Q: What does r2SCAN+rVV10+SOC give for a neutral In antisite on the Hf site (InHf) (next to 2 Hf, 2 In and 10 Zn) in Hf₂Zn₃In [Fmmm, #69] (36-atom supercell, referenced to the pure elements) (remark: doubtful: it includes the strain energy of another functional's geometry)?
A: The E_form is 1.3 eV.

Q: What does DFT-LDA give for a Pb-for-Si substitution (PbSi) (site 2 of 2) in MgBeSi₂P₄ [I4̄, #82] (1 in every 10 substituted)?
A: The calculated largest energy gap near the Fermi level is 1.135 eV and the calculated E_LUMO − E_HOMO is 1.135 eV.

Q: What does BEEF-vdW give for a neutral Ag antisite on the Ni site (AgNi) (site 3 of 4) in Ni₄AuAgIn₆ [P2/m, #10] (calculated in a cell of 36 atoms)?
A: The N(E) within ~0.4 eV of EF is 0.442 states/eV per atom.

Q: What does mBEEF give for RbKScSbTe₄ [P2/m, #10]?
A: The E_form is -1.0 eV per atom.

Q: What does rev-vdW-DF2 give for a neutral Ti antisite on the Sn site (TiSn) in Ti₄AlSnC₂ [P6̄m2, #187] (calculated in a cell of 32 atoms)?
A: The N(E) within ~0.4 eV of EF is 0.572 states/eV per atom.

Q: What does r2SCAN meta-GGA give for the neutral Zr self-interstitial (Zrᵢ) in Zr₈C₄O [P4̄m2, #115] (calculated in a cell of 26 atoms)?
A: The max. displacement of host atoms is 1.119 angstrom.

Q: What does PET-OMat-S (machine-learned potential) give for ZrRhAs [F4̄3m, #216] (remark: without LO-TO splitting)?
A: The highest Γ-point phonon frequency is 216 cm⁻¹.

Task: estimate the HSE06 hybrid DFT result for In substituting for Mg in MgY2Rh [P4/mmm] (1 in 8).
Answer: N(E) within ~0.4 eV of EF 0.563 states/eV per atom